First-principles data

crystal  space group  case  functional  remark  result
RuGe  #221  platinum-on-ruthenium substitution (Pt_Ru), 1 in 16  optB88-vdW  doubtful: it includes the strain energy of another functional's geometry  substitutional energy 0.1 eV
Ge₂ScSbTe₅(010)  #8  5.9 Å film  r2SCAN meta-GGA  -  IP 4.7 eV